Calculated properties

At the DFT-PBE level, ZnTe shows a birefringence (ne − no) of 0.000.